First-principles data

We ran RPA@r²SCAN on TiSe2 in P63mc (at 4 GPa) and found that its enthalpy relative to the R-3m structure is -66.54 meV/atom.